DFT results

crystal; system; method; remark; Ru 3d5/2 binding energy (referenced to the Fermi level, calibrated to one measured line) [eV]; XPS chemical shift of Ru 3d5/2 from the substrate component [eV]
O(2×2)/Ru(0001) surface with hcp-site O at 1/4 ML coverage; "surface Ru atom (bonded to 9 Ru, and to O of the adsorbate; 1.2 Å below the adsorbate-free surface's top heavy atom) beside reacted N2O (split into N2 (on Ru) and O (on Ru)), areal coverage of 0.99 per square nanometer"; PBEsol ΔSCF on r2SCAN+rVV10 geometries; other products may be lower; 279.88; -0.11